The 197Au Mössbauer effect in La5CoAu2 (Pbam) was studied in r²SCAN, where its gold quadrupole splitting Δ equals 3.05 mm/s, its EFG tensor eigenvalue Vzz for Au equals 27.2 ×10²¹ V/m² and its asymmetry parameter η of the Au EFG tensor equals 0.60.
Within r2SCAN + spin-orbit coupling, Fe5Pt (Cmmm) is found to have an anisotropy energy E_ani of 0.049 meV per magnetic atom and a μ₀H_a of 0.57 T.
Within r2SCAN with HSE06 band edges, Gd on Ca's site in CaGa2S4 (Fddd) (site 8a at 0.12 0.12 0.12, in the growth that favours it most) is found to have a formation energy E_f of the defect with charge +1 for a Fermi level at the top of the valence band of -1.82 eV, a formation energy E_f of the defect with charge 0 for a Fermi level at the top of the valence band of 1.37 eV, a formation energy E_f of the defect with charge -1 for a Fermi level at the top of the valence band of 4.97 eV and a formation energy E_f of the defect with charge -3 for a Fermi level at the top of the valence band of 12.60 eV.
Within r2SCAN+rVV10 with HSE06 band edges, monolayer GeBi2Te4 stacked on monolayer ZnPS3 is found to have a CBM of GeBi2Te4 relative to ZnPS3 of -1.409 eV.
Within r²SCAN, CoNiZnAl (P4mm) (remark: The state that began with all its spins parallel has lost its moments, and lies 43 meV per spin above this order in r2SCAN, which is far less than parallel spins do in the model. So its spins don't follow the model, and none of these values can be relied on) is found to have a Neel temperature of 277 K, a ΘCW of -789 K, a spin-wave velocity along the fastest direction of 230 km/s and a minimum spin-wave velocity of 98 km/s.
Within r2SCAN + spin-orbit coupling, FeCo2Al3 (P4/mmm) is found to have a local orbital moment on Fe for spin quantisation along the c axis of 0.042 μB, a local orbital moment on Co for spin quantisation along the c axis of 0.024 μB, a mL(Fe) with spins along the a direction of 0.046 μB and a mL(Co) with spins along the a direction of 0.029 μB.
A neutral silicon vacancy (VSi) in Sr3Si2B6O16 (P-1) (under silicon-rich conditions) was studied in r²SCAN (remark: ends as another defect, in which one B atom has moved into the empty site), where its E_form equals 11.61 eV.
Hf2PtAg3 (P4mm) was studied in r²SCAN, where its EFG tensor eigenvalue Vzz for Pt equals -16.1 ×10²¹ V/m² and its asymmetry parameter η of the Pt EFG tensor equals 0.00.